{"formula": "near-interfacial O_i defect in the SiO₂-on-4H-SiC(11-20) structure", "case": "site in a-SiO₂ at 0.0 Å from interface no. 1, coordinated by 3 Si in the +2 state and by 2 Si in the -2 state", "xc": "hybrid DFT (HSE06)", "remark": "one site in one model; a metastable level; includes a wider rearrangement of the stack; the defect moves or rebonds away from this site; its depth differs with its charge; this method missed its lab check", "vertical +2-to-+1 level measured from the valence band maximum of 4H-SiC [eV]": 2.12, "lattice relaxation energy following the vertical +2 → +1 transition [eV]": 0.76, "vertical +1-to-+2 level measured from the valence band maximum of 4H-SiC [eV]": 0.49, "lattice relaxation energy following the vertical +1 → +2 transition [eV]": 0.86, "ΔQ between the relaxed geometries of charge states +2 and +1 [amu^½ Å]": 1.4}